First-principles data

Q: What does RPBE give for a 4-atom Nb cluster on bare CoSi2(111), ending in a Si-Co-Si trilayer (unreacted with the surface) (remark: the same calculation in r2SCAN+rVV10 missed its lab check; rests on an intact structure that is metastable against reacting with the surface; the flat form isn't level)?
A: The heaped or upright form energy, taken relative to the flat-lying form is 0.78 eV.

Q: What does DD-r2SCAN give for B on Si's site next to C on Si's site in β-Si3N4 (P63/m) (net spin 2 μB at charge +1 and 1 μB at charge 0, in a metastable form at charge 0) (remark: from an extrapolated curve; such barriers missed their lab check, and real ones can be far lower)?
A: The classical activation energy for hole capture at charge 0, from the CC diagram is 0.05 eV.

Q: What does transition-state theory on r2SCAN+rVV10 give for a single Zr adatom at an A step (with a square microfacet) of Os(0001) (remark: this method missed its lab check on barriers)?
A: The per-path rate constant for hopping along the foot of the step at 25 °C is 2.9 s⁻¹, the per-path rate constant for hopping along the foot of the step at 100 °C is 750 s⁻¹, the per-path rate constant for hopping along the foot of the step at 250 °C is 430000 s⁻¹ and the per-path rate constant for hopping along the foot of the step at 400 °C is 1.5e+07 s⁻¹.

Task: estimate the LAK on r2SCAN geometries result for an In atom (bonded to 7 O; 3.75 Å from the defect) at interstitial H (charge -1; as a hydroxyl; nearest metals Ga at 2.3 Å, In at 2.4 Å, In at 2.5 Å, In at 2.7 Å and In at 2.8 Å) in a-In-Ga-O (cation ratio In:Ga = 2:1) (remark: such values missed their lab check, which had only other elements; a learned potential made the glass; it may ionize in a larger cell; metals trap two of the electrons, and in HSE06 such forms are almost never as stable as charge +1).
Answer: QCC C_Q for In-115 -187 MHz

Q: What does HSE06-D3(BJ) on r2SCAN+rVV10 geometries give for one O2 molecule on suspended graphene containing a single-ring six-atom hole (split apart and chemisorbed) (remark: one such state, which may not be the lowest)?
A: The largest absolute site moment pointing against the main moment, in its PAW sphere is 0.56 μ_B and the μ_max (PAW sphere) is 0.56 μ_B.

Task: estimate the LAK on r2SCAN geometries result for the O atom (of those within 4 Å) whose 1s level changes most at an O vacancy holding one H (charge -1; with two electrons trapped on metals) in a-In-Zn-O (cation ratio In:Zn = 1:1) (remark: such values missed their lab check; a learned potential made the glass; most sites may ionize in a larger cell; some sites aren't minima in HSE06; most sites are probably less stable than at charge +1).
Answer: ¹⁷O C_Q magnitude (mean of the 4 sites with 1 In and 3 Zn neighbors) 2.68 MHz

Q: What does CCSD(T)//ωB97X-D3(BJ) give for the gas-phase dissociative electron attachment e⁻ + MoCl3(OEt) → MoCl2(OEt) + Cl⁻ (remark: not checked against measurements)?
A: The 0 K thermochemical threshold energy is -0.18 eV.

Task: estimate the ωB97M-V//r2SCAN+rVV10 with a CCSD(T) cluster correction result for the reaction GeH3SiH3(g) + H* → SiH3* + GeH4(g) (exchange with a surface group; the two bonds swap partners) at a surface Ge atom on (110) face of germanium capped with hydrogen atoms (periodic surface cell, 1.36 nm²) (remark: not checked against measurements).
Answer: adsorption energy prior to reaction, negative for binding -0.28 eV, ΔE_rxn from the separated reactants to the separated products -0.27 eV, ΔE_rxn from the separated reactants to the adsorbed products, prior to desorption -0.47 eV and desorption energy E_des (gaseous product) 0.20 eV

Task: estimate the ωB97M-V//ωB97X-D3(BJ) result for gaseous S(NHMe)(NEtMe) (name: (ethylmethylamido)(methylamido)sulfur) (remark: not checked against measurements; the ion is at best metastable).
Answer: adiabatic EA (anion relaxes to weakly associated fragments) -0.54 eV and vertical detachment energy of the anion (weakly bound fragments) 2.11 eV

Q: What does RPBE//rev-vdW-DF2 give for the surface step Mo(acac)3* → Mo(CH3C(O)CC(CH3)O)(acac)2* + H* on a slab of Mo(110) carrying 24.0 preadsorbed B atoms per nm² (1.75 nm² cell, acac: acetylacetonate) (remark: the search may have missed a lower arrangement of the layer; the reactant is unbound in this method, so this means little)?
A: The reaction barrier measured from the adsorbed reactant is 0.95 eV.

Task: estimate the r2SCAN ΔSCF on r2SCAN+rVV10 geometries result for an O atom (in C6H15O6Si; bonded to 2 O) of the adsorbed product of the step O-Si(OEt)3* + O3 → O-Si(OEt)2(OCHMe-OOOH)* (earlier: Si(OEt)4 binds at O-H and loses OEt as EtOH) on (101) face of alpha-cristobalite SiO2 carrying 4.9 hydroxyls per square nanometre as single silanols (at a coverage of 0.61/nm²) (remark: its lab check passed, but had no case like this; the product may have lower forms).
Answer: initial-state component of the O 1s binding energy shift with respect to the substrate line 3.35 eV

Q: What does r2SCAN+rVV10 give for the band of the torsion of OH bonded to Si (one mode per cell) at the reacting site before the step O-H* + O-MoO2Cl* → (O)2MoO2* + HCl (earlier: MoO2Cl2 binds at O-H and loses Cl as HCl) on OH/H-terminated Si(100)-(2×1) (one of each per dimer, all OH on the same side of the dimer row) (supercell cross-section 1.2 nm²) (remark: not checked against measurements)?
A: The integrated IR absorption intensity per cell, polarised along the surface normal is 1.5 km/mol.

Q: What does RPBE give for OH adsorbed on bare Au(111) (coverage 0.86 per nm², intact) (remark: the same calculation in r2SCAN+rVV10 missed its lab check; the real surface's reconstruction is left out)?
A: The electronic adsorption energy ΔE_ads, exothermic negative is -1.66 eV.

Task: estimate the G0W0@ωB97X-D3(BJ)//ωB97X-D3(BJ) result for gaseous MoOCl(NMe2) (name: chloro(dimethylamido)oxomolybdenum) (remark: not checked against measurements; a ground state's spin is unsure).
Answer: binding energy of occupied level 7, counted from the highest, with levels of like energy grouped 11.6 eV, binding energy of occupied level 8, counted from the highest, with levels of like energy grouped 11.6 eV, binding energy of occupied level 9, counted from the highest, with levels of like energy grouped 11.9 eV, binding energy of occupied level 10, counted from the highest, with levels of like energy grouped 12.7 eV, binding energy of occupied level 11, counted from the highest, with levels of like energy grouped 13.1 eV and binding energy of occupied level 12, counted from the highest, with levels of like energy grouped 13.1 eV

Task: estimate the rev-vdW-DF2 result for AlF3* → AlF2* + F* over the clean Al-terminated D023-ZrAl3(110) surface.
Answer: dTS(Al-F), breaking bond 3.13 angstrom, magnitude of the TS imaginary frequency with the slab atoms held fixed 83 cm^-1, Bader charge on the adsorbate in the transition state (net) -1.55 e and ZPE difference between transition state and initial state -0.03 eV

Q: What does PBEsol ΔSCF on r2SCAN+rVV10 geometries give for a surface In atom (bonded to 5 O, and to Cl of the adsorbate; 0.9 Å below the adsorbate-free surface's top heavy atom; one of 2 alike) beside reacted HCl (split into Cl (on In) and H (on O)) on bare bixbyite In2O3(111) (coverage 0.56 per nm²) (remark: its lab check passed, but had no case like this; other products may be lower)?
A: The indium 3d5/2 core-electron binding energy shift (ΔCEBE) from the same level in the substrate is 0.23 eV.

Task: estimate the r2SCAN with semicore states result for an O atom (bonded to 3 In and 1 Zn at 1.93 to 2.55 Å) in amorphous In-Ga-Zn oxide (In:Ga:Zn = 3:2:1) (defect-free, quenched sample 6) (remark: such values missed their lab check; a learned potential made the glass).
Answer: oxygen-17 quadrupolar coupling C_Q 3.32 MHz

Q: What does TASK on r2SCAN geometries give for Ga-substituted Si3Ge (P-4m2, 0.694% of Si atoms replaced, dopant density 2.5×10²⁰ cm⁻³) (ordered alloy, neutral dopants (periodic supercell), site neighbored by 2 Si and 2 Ge, pristine r2SCAN lattice, site symmetry mm2, spin-orbit coupling excluded) (remark: the same calculation in HSE06 missed its lab check; another form is close in energy, and other methods may prefer it)?
A: The m*h,opt is 0.291 m₀ and the unscreened plasma frequency is 1.09 eV.

Q: What does DFT-PBEsol give for hcp-Ru STGB (11-23)[1-100] with Nb solute (A = 0.83 nm² per solute) (remark: only its sign in r2SCAN was checked against measurements)?
A: The Rice-Wang change in work of separation per solute atom, solute left in its as-cleaved position (negative if embrittling) is 0.20 eV.

Task: estimate the PBEsol on r2SCAN geometries result for K replacing Ta (K_{Ta}) in Ta2C (P-3m1) (remark: not checked against measurements).
Answer: defect formation energy of dissolved K, chemical potentials fixed by bulk K and bulk Ta 7.62 eV

Task: estimate the PBEsol on HSE06 geometries result for S on C's site next to Ti on Si's site in 4H-SiC (P63mc) (4H polytype, charge 0, spin 1, on the quasi-cubic site of C and the quasi-cubic site of Si, about C3v symmetry, nucleus: S with 3 Si at 2.16 to 2.17 Å and 1 Ti at 2.31 Å, part of the defect, 2.31 Å from the atom with the most spin) (remark: the isotropic part lacks core polarization).
Answer: ³³S Fermi contact hyperfine coupling -9.55 MHz and anisotropic ³³S hyperfine parameter b (A∥ = a + 2b) -0.09 MHz

Task: estimate the HISS result for an As vacancy near the pseudomorphic Al0.25Ga0.75As/GaAs(001) interface (0.7 Å from the interface 1 plane, in GaAs, coordinated to 4 Ga) (remark: one site in one model; the defect moves or rebonds away from this site; not converged with the cell's size; the same calculation in HSE06 missed its lab check).
Answer: effective correlation energy U_eff at charge state -1 0.37 eV and effective correlation energy U_eff at charge state -2 -0.46 eV

Q: What does r2SCAN+rVV10 give for polar orthorhombic (Pca21) HfO2 with Sr on 6.25% of the cation sites and compensating vacancies on 3.12% of the O sites (biaxially strained (+2%) (111) film, single Hf30Sr2O62 SQS, coherent polarization reversal by exchange of the polar and nonpolar spacer layers) (remark: the polar phase is strongly distorted)?
A: The mean anion–cation relative displacement is 0.360 angstrom and the effective charge of an anion over its travel is -1.96 e.

Q: What does B3LYP-D4/C-PCM give for the first transition state in the aqueous cleavage of the Si-Si bond of SiF3-SiH(SiH3)2 (a cluster model of silicon) by HF2⁻ (3 further explicit waters, etchant at 1 mol/L, associative path; at this point: Si-F forms and H transfer)?
A: The silicon–silicon separation along the bond to the leaving group is 2.320 angstrom, the abs(ν_imag) is 134 cm^-1, the forming Si–F bond distance is 2.335 angstrom and the ∠(incoming group···central atom–leaving group) is 76 deg.

Task: estimate the DFT-HSE06 result for interstitial P in Zn4SeS3 (P-43m) (an ordered alloy).
Answer: r_min(P–S), charge state q = +3 2.11 angstrom, r_min(P–S), charge state q = +1 2.14 angstrom, r_min(P–S), charge state q = 0 2.03 angstrom and r_min(P–S), charge state q = -1 2.10 angstrom

Q: What does BEEF-vdW on rev-vdW-DF2 geometries give for an ordered monolayer of the phosphonic acid C12H27O3P (R-PO(OH)2 → RPO3H* + ½ H2, R = dodecyl) on bare (110)-oriented copper surface (coverage 3.19 molecules nm⁻², 2 per surface cell) (remark: this kind of calculation missed its lab check; such changes were mostly too negative; a thicker slab binds a little more weakly)?
A: The coating-induced work function change is -0.99 eV.

Q: What does r2SCAN+rVV10 give for O3 adsorbed on TiN(111) terminated by a complete F layer on the sites of the next N layer (undissociated, 1.08 molecules/nm²) (remark: an idealized termination; at best metastable, as a reacted form is lower in r2SCAN+rVV10; a bond of the surface opens)?
A: The surface deformation energy is 2.92 eV, the deformation energy of the adsorbate is 1.46 eV, the ΔE_int of the deformed adsorbate and slab is -7.44 eV, the non-local van der Waals contribution to the adsorption energy is -0.32 eV, the change in vibrational zero-point energy (ZPE) due to adsorption is 0.07 eV and the highest harmonic vibrational frequency of the adsorbate is 914 cm^-1.

Task: estimate the optB86b-vdW on r2SCAN geometries result for Ca migration by the vacancy mechanism in Ta2N (P-31m) (on Ta's site, paired with a vacancy of Ta) (remark: the same calculation in r2SCAN missed its lab check).
Answer: diffusion activation energy at constant vacancy concentration 3.56 eV

Q: What does DD-RSH-CAM give for S on N's site in Si2CN4 (Aea2) (on the 8b site with 1 C neighbours at a mean 1.21 Å)?
A: The r_min(S–C), charge state q = -1 is 1.81 angstrom and the displacement of S from the lattice site in charge state -1 is 0.36 angstrom.

Q: What does DFT (LDA) give for 6-layer MoS2 in the AbA CaC AbA BcB AbA BcB stacking sequence (site letters run upward through the stack, cations lowercase and anions uppercase) (remark: not checked against measurements)?
A: The V_2 − V_1 (mean electrostatic potential at each layer's atoms, layers numbered from the bottom) is 95.0 mV, the V_3 − V_2 (mean electrostatic potential at each layer's atoms, layers numbered from the bottom) is -81.5 mV, the V_4 − V_3 (mean electrostatic potential at each layer's atoms, layers numbered from the bottom) is -80.6 mV, the V_5 − V_4 (mean electrostatic potential at each layer's atoms, layers numbered from the bottom) is 79.0 mV and the V_6 − V_5 (mean electrostatic potential at each layer's atoms, layers numbered from the bottom) is -95.0 mV.

Q: What does ωB97M-V//ωB97X-D3(BJ) give for gaseous Ni(CO)4 (name: tetracarbonylnickel) (remark: the ion is at best metastable)?
A: The adiabatic electron affinity Eea is -0.07 eV.

Task: estimate the harmonic transition-state theory on optB88-vdW//rev-vdW-DF2 result for the reaction H2* → 2 H* on Si-terminated PtSi(011) (axes b < a < c) precovered with 11.4 F per nm² (cell cross-section 1.58 nm^2) (remark: the same calculation in rev-vdW-DF2 missed its lab check on clean surfaces' barriers; the surface itself rearranges; the layer rearranges into a lower form than its reference; an adsorbed state may be short-lived; the layer has a lower arrangement that the search missed; counts from the reactant's rearranged layer; the search may have missed a lower arrangement of the layer; may include a further rebuilding of the surface; the layer is metastable).
Answer: log10 k_fwd (s⁻¹) at 200 °C -5.6, log10 k_fwd (s⁻¹) at 300 °C -2.9 and log10 k_fwd (s⁻¹) at 400 °C -0.9